DFT results

Crystal & Symmetry & Method & Result \\
\hline
LaRhSn & Pnma & DFT (r2SCAN) & D(E$_{F}$) 0.29 per eV per atom \\
CdNiGa4O8 & R3m & r2SCAN+U & Ga–O nearest-neighbor distance 1.92 angstrom; Ni–O nearest-neighbor distance 2.01 angstrom; Cd–O nearest-neighbor distance 2.08 angstrom \\
C10H10CuN6O6 & P-1 & r2SCAN+rVV10 & stiffness matrix element C$_{24}$ -16.2 GPa; stiffness matrix element C$_{25}$ -6.6 GPa; stiffness matrix element C$_{26}$ -0.7 GPa; stiffness matrix element C$_{34}$ -40.0 GPa; stiffness matrix element C$_{35}$ -9.1 GPa; stiffness matrix element C$_{36}$ 7.5 GPa \\
ScMgSn2 & P4/mmm & DFT (r2SCAN) & Sc 3d PDOS at E$_{F}$ (states/eV/Sc atom) 0.93; Sn 5s PDOS at E$_{F}$ (states/eV/Sn atom) 0.077; Sn 5p PDOS at E$_{F}$ (states/eV/Sn atom) 0.37 \\
FeTh$_{2}$Se$_{5}$ & No. 15 & DFT (r2SCAN) & mean atomic spin moment of iron including its induced spin density 3.83 Bohr magnetons \\
HoMn$_{6}$Ge$_{6}$ & No. 191 & DFT (r2SCAN) & mean net atomic charge of Ho from Bader analysis 1.53 e; mean net atomic charge of Mn from Bader analysis 0.26 e; mean net atomic charge of Ge from Bader analysis -0.52 e \\
NiPd3 & I4/mmm & DFT (r2SCAN) & optical absorption per unit volume of a small spherical particle in water between 400 and 700 nm 15 μm²/μm³; optical absorption per unit volume of a small spherical particle in water between 700 and 1350 nm 2.8 μm²/μm³ \\
La$_{3}$IrIn$_{3}$Si$_{2}$ & No. 189 & DFT (r2SCAN) & DOS at the Fermi level (SOC included) 0.27 per eV per atom \\
Ce6PSe3S2 & C2/m & DFT (r2SCAN) & D(E$_{F}$) 0.68 per eV per atom \\
Fe$_{2}$NbSn & No. 225 & DFT (r2SCAN) & average volume of iron atoms by Bader partitioning 13.3 Å3; average volume of niobium atoms by Bader partitioning 14.7 Å3; average volume of tin atoms by Bader partitioning 18.2 Å3 \\
Cr2CoIr & P4/mmm & DFT (r2SCAN) & average volume of chromium atoms by Bader partitioning 10.2 Å3; average volume of cobalt atoms by Bader partitioning 11.7 Å3; average volume of iridium atoms by Bader partitioning 18.8 Å3 \\
Ta$_{5}$Mo$_{4}$Rh & No. 123 & DFT (r2SCAN) & number of electrons in occupied 5d states per Ta atom 3.8; centre of gravity of the occupied Ta 5d states with respect to the Fermi energy -2.41 eV; number of electrons in occupied 4d states per Mo atom 5.3; centre of gravity of the occupied Mo 4d states with respect to the Fermi energy -2.15 eV; number of electrons in occupied 4d states per Rh atom 8.2; centre of gravity of the occupied Rh 4d states with respect to the Fermi energy -3.51 eV \\
BaSr3Au & Pm-3m & DFT (r2SCAN) & unscreened plasma frequency 2.42 eV; root mean square (RMS) electron velocity on the Fermi surface 3.62 ×10⁵ m/s; product of resistivity and mean free path 34.0 ×10⁻¹⁶ Ω m² \\
NaYbSiO$_{4}$ & No. 62 & r2SCAN shifted to the HSE06 gap & static refractive index n(0) 1.61; high-frequency dielectric constant 2.59; refractive index at a wavelength of 589 nm 1.62; Δn(λ → ∞) 0.029; optical anisotropy Δn (589 nm) 0.031; Abbe coefficient 76 \\
Ta3Nb3Ir2 & Pmm2 & DFT (r2SCAN) & intensity reflection coefficient at 450 nm 65 %; intensity reflection coefficient at 550 nm 63 %; intensity reflection coefficient at 633 nm 64 %; intensity reflection coefficient at 650 nm 63 % \\
tetragonal Ruddlesden–Popper Ca$_{3}$Mn$_{2}$O$_{7}$ & - & r2SCAN+U shifted to the HSE06 gap & static refractive index n(0) 2.31; high-frequency dielectric constant 5.35; refractive index at a wavelength of 589 nm 2.47; Δn(λ → ∞) 0.019; optical anisotropy Δn (589 nm) 0.013; direct absorption onset at α = 1 μm⁻¹ 2.85 eV \\